DFT results

Task: estimate the rev-vdW-DF2 result for HfPtS4 in P2/m (+2.4% biaxial strain in the (100) plane, other dimensions held).
Answer: mean nearest-neighbour distance 2.466 angstrom, minimum first-shell distance around Pt 2.442 angstrom and distance from Pt to its farthest first-shell neighbor 2.453 angstrom

Task: estimate the DFT (LDA) result for a sheet of GeSe (-1% biaxial strain in its plane).
Answer: EA 3.53 eV

Task: estimate the DFT (PBE) result for a 2D slab of cadmium difluoride (CdF₂).
Answer: conduction-band effective mass 0.56 m0

Task: estimate the DFT (LDA) result for orthorhombic intermetallic Hf₂GaAl in Cmmm (biaxially strained by -1% in the (010) plane).
Answer: calculated electronic band gap 0.00 eV

Q: What does DFT (r2SCAN) give for Al3AsSb2 in P3m1 (on the lattice of Ga3AsSb2)?
A: The calculated minimum vertical band gap is 0.740 eV.

Q: What does hybrid DFT (HSE06) give for rhombohedral InCrO₃ (indium chromium oxide) in R3c (biaxially strained by +2% in the (101̄0) plane)?
A: The calculated electronic band gap is 3.36 eV.

Q: What does revPBE+D3(BJ) give for InAlAsSb in Pm?
A: The lowest zone-centre optic mode frequency (negative when imaginary) is 48.72 cm-1.

Q: What does DFT (r2SCAN) give for trigonal SnGe₂Si₅ in P3m1 (P = 2 GPa)?
A: The density of states N(E) averaged over approximately EF ± 0.2 eV is 0.101 states/eV per atom.

Q: What does DFT (r2SCAN) give for monoclinic InGa₂As₃ (indium gallium arsenide) in Pm (Pm ordered phase, 50% dissimilar pairs)?
A: The cell volume per atom is 24.6 Å³/atom.

Q: What does mBJ give for tetragonal ferrous tantalate (FeTa₂O₆) in P4₂/mnm (ferromagnetic (001) sheets with alternating magnetization)?
A: The net spin moment is 0.00 μ_B/atom.

Q: What does DFT (PBEsol) give for orthorhombic La₄FeCuO₈ (lanthanum iron copper oxide) in Cmmm (biaxially strained by +1.6% in the (010) plane)?
A: The distance from Fe to its farthest first-shell neighbor is 1.897 angstrom and the (010) out-of-plane strain is -1.133 %.

Task: estimate the CHGNet 0.3.0 (machine-learned potential) result for rhombohedral intermetallic RhCo in R3̄m (uniaxial strain ∥ [112̄0]: +2%).
Answer: cell volume per atom 12.8 Å³/atom

Task: estimate the DFT (PBE) result for orthorhombic intermetallic CaMn₅Ir₂ in Amm2.
Answer: net spin moment 2.37 μ_B/atom

Task: estimate the DFT (PBEsol) result for Ga5AlN6 in P3m1.
Answer: hole eff. mass (directional harmonic avg.) 0.523 m0

Task: estimate the DFT (PBEsol) result for cubic Pb₂FeAsO₆ in Fm3̄m (P = 5 GPa).
Answer: calculated electronic band gap 0.36 eV

Q: What does DFT (PBEsol) give for delta-tungsten mononitride in P6̄m2 (same cell size and shape as WC)?
A: The mean nearest-neighbour distance is 2.193 angstrom and the average N-site bond length (6 nearest neighbors) is 2.193 angstrom.